1. bulk GaAs (F-43m) in which 3.7% of the arsenic sites are occupied by silicon (impurity density 8.1×10²⁰ cm⁻³), neutral dopants in a periodic supercell, undoped r2SCAN lattice parameters, without SOC: TASK on r²SCAN geometries (remark: not checked against measurements) number of free holes contributed by each dopant atom 1
2. bulk Ge (Fd-3m) containing In_Ge defects at a site fraction of 1.85% (8.1×10²⁰ cm⁻³), periodic dopants in charge state q = 0, undoped lattice parameters from r2SCAN, w/o SOC, CB edge taken as E_c(L): r2SCAN (remark: not checked against measurements) number of free holes contributed by each dopant atom 1